DFT results

formula & space group & functional & mean Mn–neighbor distance (6 nearest neighbors) [Å] & mean Cr–neighbor distance (6 nearest neighbors) [Å] \\
\hline
manganese chromium aluminum boride MnCrAlB$_2$ & C2/m & PBEsol & 2.144 & 2.143 \\
manganese chromium aluminum boride MnCr$_3$Al$_2$B$_4$ & Cm & PBEsol & 2.147 & 2.148 \\